Simulation summary

r2SCAN predicts that NaSnS2 in R-3m has a resistivity–mean free path product in the basal plane of 16.59 10⁻¹⁶ Ω m² and a ρλ along the c-axis of 38.98 10⁻¹⁶ Ω m².

PBEsol gives P2 Pt1 Si1 in P$\bar{4}$m2 (in the unit cell of NiSiP$_{2}$) a resistivity–mean free path product in the basal plane of 16.42 10⁻¹⁶ Ω m² and a ρλ along the c-axis of 23.55 10⁻¹⁶ Ω m².

r2SCAN predicts that Au1 Mg1 Y2 in P4/mmm has a resistivity–mean free path product in the basal plane of 12.30 10⁻¹⁶ Ω m² and a ρλ along the c-axis of 20.08 10⁻¹⁶ Ω m².

SOGGA gives Pt1 Ru1 in P4/nmm a resistivity–mean free path product in the basal plane of 4.439 10⁻¹⁶ Ω m² and a ρλ along the c-axis of 9.396 10⁻¹⁶ Ω m².

PBEsol predicts that Ni2 Ru1 Y3 in P4/mmm has a resistivity–mean free path product in the basal plane of 15.67 10⁻¹⁶ Ω m², a ρλ along the c-axis of 10.18 10⁻¹⁶ Ω m², a Poisson's ratio (Voigt–Reuss–Hill average) of 0.315, a longitudinal sound speed in the polycrystalline material of 4.710 km s⁻¹, a shear sound speed (polycrystalline) of 2.450 km s⁻¹ and a Debye temperature (elastic) of 307.7 K.

PBEsol predicts that β-Sn in I41/amd has a resistivity–mean free path product in the basal plane of 7.893 10⁻¹⁶ Ω m² and a ρλ along the c-axis of 9.493 10⁻¹⁶ Ω m².

PBEsol predicts that Ag2 Pt1 in I4/mmm has a resistivity–mean free path product in the basal plane of 7.594 10⁻¹⁶ Ω m² and a ρλ along the c-axis of 12.79 10⁻¹⁶ Ω m².

r2SCAN predicts that Cu2 Rh1 Ti1 in I4/mmm has a resistivity–mean free path product in the basal plane of 11.63 10⁻¹⁶ Ω m² and a ρλ along the c-axis of 27.09 10⁻¹⁶ Ω m².